First-principles data

PBEsol predicts that the (001) surface of CdSe in P42/mnm (4.3 Å film) has an electron affinity of 3.64 eV. In experiments on CdSe (P63mc), the electron affinity is 4.95 eV (approximate value). LDA predicts that the (010) surface of Rb2HOBr in P21/m (8.8 Å film) has an electron affinity of 1.91 eV.